DFT results

| crystal | case | functional | remark | homogeneous-switching coercive field from the path's steepest slope, forward [MV/cm] | intrinsic coercive field from the maximum slope of the switching path, backward [MV/cm] |
|---|---|---|---|---|---|
| polar Pca2₁ phase of Hf0.5Zr0.5O2 with 3.12 cat.% Sr and compensating vacancies on 1.56% of O sites | (111) film, -1% biaxial strain, Zr16Hf15SrO63 SQS cell, homogeneous polarization switching via Pbcm with O crossing the cation planes | DFT (r2SCAN) | the same calculation in r2SCAN+rVV10 missed its lab check; real films switch at far lower fields | 17.7 | 17.3 |
| Mg and Zr co-doped wurtzite AlN (8.33% and 8.33% of cation sites, respectively) | (0001) layer under equibiaxial strain of -2%, one Al40Mg4Zr4N48 special quasi-random cell, domain-wall-free polarity inversion through the h-BN-like layered structure | DFT (r2SCAN) | the same calculation in r2SCAN+rVV10 missed its lab check; real films switch at far lower fields | 38.3 | 37.8 |
| cation-deficient wurtzite Zn0.67Mg0.33O with 4.17% of cation sites vacant to compensate Hf on 4.17% of cation sites | zero pressure, single Zn28Mg16Hf2O48 SQS realization, uniform (no nucleation or domain walls) switching through the layered hexagonal structure | DFT (r2SCAN) | the same calculation in r2SCAN+rVV10 missed its lab check; real films switch at far lower fields | 5.9 | 6.7 |
| polar Pca2₁ phase of ZrO2 with 6.25 cat.% Er and compensating vacancies on 1.56% of O sites | (111) film with εxx = εyy = +2% in the film plane, one Zr30Er2O63 SQS supercell, homogeneous reversal, former spacer layers carrying the polarization afterwards and former polar layers acting as spacers | DFT (r2SCAN) | the same calculation in r2SCAN+rVV10 missed its lab check; real films switch at far lower fields | 4.4 | 3.0 |
| polar Pca2₁ phase of ZrO2 with 6.25 cat.% La and compensating vacancies on 1.56% of O sites | (111) film with εxx = εyy = -2% in the film plane, one Zr30La2O63 SQS supercell, homogeneous reversal, former spacer layers carrying the polarization afterwards and former polar layers acting as spacers | DFT (PBEsol) | the same calculation in r2SCAN+rVV10 missed its lab check; real films switch at far lower fields | 4.3 | 1.6 |
| Mg and Ta co-doped wurtzite GaN (16.7% and 8.33% of cation sites, respectively) | zero pressure, single Ga36Mg8Ta4N48 SQS realization, uniform (no nucleation or domain walls) switching through the layered hexagonal structure | r2SCAN+rVV10 | this method missed its lab check; real films switch at far lower fields | 32.4 | 30.9 |
| Be and Hf co-doped wurtzite GaN (8.33% and 8.33% of cation sites, respectively) | zero pressure, single Ga40Be4Hf4N48 SQS realization, uniform (no nucleation or domain walls) switching through the layered hexagonal structure | DFT (r2SCAN) | the same calculation in r2SCAN+rVV10 missed its lab check; real films switch at far lower fields | 29.7 | 29.9 |
| polar Pca2₁ phase of Hf0.5Zr0.5O2 with 12.5 cat.% Sc and compensating vacancies on 3.12% of O sites | (001) film, 0% biaxial strain, Hf14Zr14Sc4O62 SQS cell, homogeneous polarization switching via Pbcm with O crossing the cation planes | DFT (LDA) | the same calculation in r2SCAN+rVV10 missed its lab check; real films switch at far lower fields | 19.3 | 20.7 |
| polar orthorhombic (Pca21) HfO2 with Y on 12.5% of the cation sites and compensating vacancies on 3.12% of the O sites | (111) film at 0% biaxial strain, one quasi-random Hf28Y4O62 cell, uniform polarization reversal with the polar and spacer layers swapping roles | DFT (r2SCAN) | the same calculation in r2SCAN+rVV10 missed its lab check; real films switch at far lower fields | 9.5 | 3.4 |
| Na and In co-doped wurtzite ZnO (8.33% and 8.33% of cation sites, respectively) | zero pressure, single Zn40Na4In4O48 SQS realization, uniform (no nucleation or domain walls) switching through the layered hexagonal structure | DFT (r2SCAN) | the same calculation in r2SCAN+rVV10 missed its lab check; real films switch at far lower fields | 12.5 | 10.5 |
| Sr/W co-substituted Pca2₁ ZrO2 (Sr on 6.25% of cation sites, W on 6.25% of cation sites) | zero external stress, single Zr28Sr2W2O64 SQS cell, concerted ferroelectric switching by O migration across the cation layers via Pbcm | DFT (LDA) | the same calculation in r2SCAN+rVV10 missed its lab check; real films switch at far lower fields | 14.7 | 15.0 |
| Sr and Ti co-doped wurtzite AlN (8.33% and 8.33% of cation sites, respectively) | zero pressure, single Al40Sr4Ti4N48 SQS realization, uniform (no nucleation or domain walls) switching through the layered hexagonal structure | DFT (LDA) | the same calculation in r2SCAN+rVV10 missed its lab check; real films switch at far lower fields | 25.2 | 24.4 |
| Sr/Ta co-substituted Pca2₁ ZrO2 (Sr on 3.12% of cation sites, Ta on 6.25% of cation sites) | zero external stress, single Zr29Ta2SrO64 SQS cell, concerted ferroelectric switching by O migration across the cation layers via Pbcm | r2SCAN+rVV10 | this method missed its lab check; real films switch at far lower fields | 14.3 | 14.6 |
| Si-doped polar orthorhombic Hf0.75Zr0.25O2 (Pca2₁) with Si on 6.25% of cation sites | zero stress, single Hf23Zr7Si2O64 SQS cell, homogeneous polarization switching with polar and spacer layers interchanged | r2SCAN+rVV10 | this method missed its lab check; real films switch at far lower fields | 8.9 | 11.2 |
| polar orthorhombic (Pca21) HfO2 with Y on 6.25% of the cation sites and compensating vacancies on 1.56% of the O sites | (001) film at -3% biaxial strain, one quasi-random Hf30Y2O63 cell, uniform polarization reversal with oxygen crossing the cation planes, through Pbcm | r2SCAN+rVV10 | this method missed its lab check; real films switch at far lower fields | 19.4 | 18.5 |
| Sr/W co-substituted Pca2₁ Hf0.5Zr0.5O2 (Sr on 6.25% of cation sites, W on 6.25% of cation sites) | fully relaxed, one Hf14Zr14Sr2W2O64 SQS, uniform switching through the tetragonal P4_2/nmc structure | r2SCAN+rVV10 | this method missed its lab check; real films switch at far lower fields | 6.3 | 6.9 |